Simulation summary

Calculations on monoclinic (P21/c) HfO2 with In on 3.12% of the cation sites and Nb on 3.12% of the cation sites (stress-free, one quasi-random Hf30InNbO64 cell) with HSE (remark: not checked against measurements) yield a theoretical bandgap energy (counting any defect levels) of 4.59 eV.
Calculations on Be/O co-substituted B1-GaN (Be on 2.08% of cation sites, O on 2.08% of anion sites) (σ = 0, single SQS configuration, Ga47BeN47O) with HSE06 on r²SCAN+rVV10 geometries (remark: this method missed its lab check) yield a theoretical bandgap energy (counting any defect levels) of 2.04 eV.
With DD-PBE0 on r²SCAN+rVV10 geometries, we obtain for anatase TiO2 co-doped with 2 In substituting for Ti and 2 interstitial Li per 8 formula units (lowest in energy of the arrangements tried, cell shape and volume relaxed, space group P1) (remark: not checked against measurements) a theoretical bandgap energy of 3.92 eV.
With r²SCAN, we obtain for non-polar orthorhombic (Pbcn) HfO2 with Zr on 25% of the cation sites, with the dopants filling adjacent cation planes in turn, normal to the polar phase's c axis (stress-free, Hf24Zr8O64 cell) a theoretical bandgap energy (counting any defect levels) of 5.19 eV.
With HSE06 on r²SCAN+rVV10 geometries, we obtain for Al0.67Sc0.33N:Zn (rock salt, 18.8 cation% Zn, 6.25% of N sites vacant for charge compensation) (σ = 0, single SQS configuration, Al23Sc16Zn9N45) (remark: this method missed its lab check) a theoretical bandgap energy (counting any defect levels) of 1.88 eV.
Calculations on wurtzite GaN with Sc on 16.7% of the cation sites ((0001) film at -3% biaxial strain, one quasi-random Ga40Sc8N48 cell, lowest unconstrained path found for polarization reversal in 48 formula units) with HSE06 on r²SCAN+rVV10 geometries yield a theoretical bandgap energy (at the transition state) of 3.56 eV.
Calculations on anatase TiO2 with 5 Ge for Ti in 8 formula units (one quasi-random cell, stress-free, space group P2) with LDA (remark: not checked against measurements) yield a theoretical bandgap energy of 2.68 eV.
Calculations on the antipolar Pbca phase of ZrO2 with 6.25% of the cations replaced by Si, layer by layer, in adjacent cation planes normal to the b axis of the ferroelectric phase (Zr30Si2O64 supercell, cell shape and volume relaxed to zero stress) with LDA (remark: not checked against measurements) yield a theoretical bandgap energy (counting any defect levels) of 3.65 eV.
With GGA-PBEsol, we obtain for polar orthorhombic (Pca21) ZrO2 with Sr on 6.25% of the cation sites and compensating vacancies on 3.12% of the O sites ((001) film at -2% biaxial strain, one quasi-random Zr30Sr2O62 cell) (remark: not checked against measurements) a theoretical bandgap energy (counting any defect levels) of 3.55 eV.
With r²SCAN+rVV10, we obtain for zinc blende Ga0.75Sc0.25N with B on 4.17% of the cation sites (stress-free, one quasi-random Ga34Sc12B2N48 cell) (remark: the same calculation in HSE06 missed its lab check) a theoretical bandgap energy (counting any defect levels) of 2.87 eV.
Calculations on centrosymmetric orthorhombic (Pbcn) Hf0.5Zr0.5O2 with Ce dopants on 6.25% of the metal sites (lattice-matched to the polar phase's (001) plane under -3% biaxial strain, own minimum-energy orientation, cation disorder from a single Hf15Zr15Ce2O64 SQS) with HSE06 on r²SCAN+rVV10 geometries (remark: not checked against measurements) yield a theoretical bandgap energy (counting any defect levels) of 4.24 eV.
Calculations on Be-substituted rocksalt MgO (2 Be_Mg per 16-f.u. cell) ((001) thin film with -1% in-plane biaxial strain, single quasirandom configuration, P1 space group) with GGA-PBEsol (remark: not checked against measurements) yield a theoretical bandgap energy of 4.58 eV.
Calculations on wurtzite GaN alloyed with Gd at 41.7% of the cation sites (cell relaxed to zero stress, single Ga28Gd20N48 SQS, lowest-energy polarization inversion path found with no imposed uniformity, 48 f.u.) with HSE06 on r²SCAN+rVV10 geometries (remark: 4f levels left out) yield a theoretical bandgap energy (at the transition state) of 2.57 eV.
Calculations on a SrTiO3-based perovskite alloy with 1 In on the Ti sublattice and 1 F on the O sublattice per 8 formula units (lowest in energy of the arrangements tried, cell shape and volume relaxed, space group P1) with GGA-PBEsol (remark: not checked against measurements) yield a theoretical bandgap energy of 2.17 eV.
With HSE06 on r²SCAN+rVV10 geometries, we obtain for a rutile TiO2 supercell (8 formula units) with 1 Si substituting for Ti (fully strained epitaxial (101) film on MoO2, P1 phase) (remark: not checked against measurements) a theoretical bandgap energy of 3.79 eV.
Calculations on layered hexagonal AlN doped with 4.17 cat% Sc, held flat (σ = 0, single SQS configuration, Al46Sc2N48) with r²SCAN+rVV10 (remark: the same calculation in HSE06 missed its lab check) yield a theoretical bandgap energy (counting any defect levels) of 3.90 eV.
With LDA, we obtain for wurtzite-type AlN doped with silicon on 4.17% of the cation sites and carbon on 4.17% of the anion sites (σ = 0, single SQS configuration, Al46Si2C2N46) (remark: the same calculation in HSE06 missed its lab check) a theoretical bandgap energy (counting any defect levels) of 3.97 eV.
Calculations on wurtzite ZnO alloyed with Be at 8.33% of the cation sites (film orientation (0001), -1% biaxial strain, Zn44Be4O48 simulation cell, one quasi-random structure) with HSE06 on r²SCAN+rVV10 geometries (remark: this method missed its lab check) yield a theoretical bandgap energy (counting any defect levels) of 2.80 eV.
With GGA-PBEsol, we obtain for a TiO2/SnO2 superlattice (anatase structure, (100) orientation) (1 and 1 cation planes in turn, stress-free, space group Pmma) (remark: not checked against measurements) a theoretical bandgap energy of 2.13 eV.
Calculations on a bilayer van der Waals heterostructure of SnSe2 on HfSe2 in the antiparallel AbC BaC configuration (stacking listed bottom to top, anions in uppercase, layers strained to a common in-plane lattice constant) with rev-vdW-DF2 with spin-orbit coupling (remark: not checked against measurements) yield a theoretical bandgap energy of 0.28 eV.
Calculations on antipolar orthorhombic (Pbca) HfO2 with Ba on 3.12% of the cation sites and compensating vacancies on 1.56% of the O sites (clamped to the polar phase's (001) plane at +2% biaxial strain, in its own lowest orientation, one quasi-random Hf31BaO63 cell) with HSE06 on r²SCAN+rVV10 geometries (remark: not checked against measurements) yield a theoretical bandgap energy (counting any defect levels) of 5.77 eV.
Calculations on monolayer MoS2 on a polar monolayer of CuInP2Se6 (2×2 on 1×1 cells, the polar layer strained to fit, the polar layer's dipole away from MoS2, which lies on its side without the Cu) with rev-vdW-DF2 with spin-orbit coupling (remark: not checked against measurements) yield a theoretical bandgap energy of 0.96 eV.
With HSE, we obtain for P21/c ZrO2 with 9.38% of the cations replaced by Ba, charge-balanced by O vacancies at 4.69% site concentration (σ = 0, single SQS configuration, Zr29Ba3O61) (remark: not checked against measurements) a theoretical bandgap energy (counting any defect levels) of 5.15 eV.
Calculations on the polar Pca2₁ phase of Hf0.5Zr0.5O2 with 6.25 cat.% Er and compensating vacancies on 1.56% of O sites (cell relaxed to zero stress, single Hf15Zr15Er2O63 SQS, all units switched together through Pbcm, oxygen penetrating the cation planes) with HSE06 on r²SCAN+rVV10 geometries (remark: 4f levels left out) yield a theoretical bandgap energy (at the transition state) of 4.82 eV.
With HSE06 on r²SCAN+rVV10 geometries, we obtain for a rocksalt SrO/BaO (111) superlattice (R-3m phase, 1/1 cation-layer periodicity, no external stress) (remark: not checked against measurements) a theoretical bandgap energy of 4.00 eV.
Calculations on Ga-substituted rutile TiO2 (8-f.u. supercell, 2 Ga_Ti, 1 oxygen vacancy) (most stable configuration found, (110)-oriented film, +2% in-plane biaxial strain, P1 symmetry) with DD-PBE0 on r²SCAN+rVV10 geometries (remark: not checked against measurements; for one orientation of the dopants) yield a theoretical bandgap energy of 3.64 eV.
With HSE06 on r²SCAN+rVV10 geometries, we obtain for Zn and V co-doped wurtzite AlN (25% and 12.5% of cation sites, respectively) (cell relaxed to zero stress, single Al30Zn12V6N48 SQS, lowest-energy polarization inversion path found with no imposed uniformity, 48 f.u.) a theoretical bandgap energy (at the transition state) of 1.08 eV.
Calculations on O-deficient orthorhombic Pca2_1 Hf0.5Zr0.5O2 with uncompensated vacancies on 1.56% of the O sites (film orientation (111), +2% biaxial strain, Hf16Zr16O63 simulation cell, one quasi-random structure) with HSE06 on r²SCAN+rVV10 geometries (remark: not checked against measurements) yield a theoretical bandgap energy (counting any defect levels) of 2.44 eV.
Calculations on the polar Pca2₁ phase of Hf0.5Zr0.5O2 with 6.25 cat.% Ca and compensating vacancies on 3.12% of O sites (film orientation (111), +2% biaxial strain, Hf15Zr15Ca2O62 simulation cell, one quasi-random structure) with LDA (remark: not checked against measurements) yield a theoretical bandgap energy (counting any defect levels) of 3.60 eV.
With HSE06 on r²SCAN+rVV10 geometries, we obtain for the polar Pca2₁ phase of Hf0.5Zr0.5O2 with 6.25 cat.% Co and compensating vacancies on 3.12% of O sites (fully relaxed, one Hf15Zr15Co2O62 SQS, uniform switching through the tetragonal P4_2/nmc structure) (remark: the tetragonal structure is distorted) a theoretical bandgap energy (at the transition state) of 4.40 eV.
With GGA-PBEsol, we obtain for the polar Pca2₁ phase of HfO2 with 18.8 cat.% Er and compensating vacancies on 4.69% of O sites (σ = 0, single SQS configuration, Hf26Er6O61) (remark: not checked against measurements; the polar phase is strongly distorted; 4f levels left out) a theoretical bandgap energy (counting any defect levels) of 3.92 eV.
Calculations on calcium-doped HfO2, antipolar orthorhombic phase (Pbca), 3.12% of cation sites doped, 1.56% of oxygen sites vacant as compensation (lattice-matched to the polar phase's (111) plane under -2% biaxial strain, own minimum-energy orientation, cation disorder from a single Hf31CaO63 SQS) with HSE06 on r²SCAN+rVV10 geometries (remark: not checked against measurements) yield a theoretical bandgap energy (counting any defect levels) of 5.47 eV.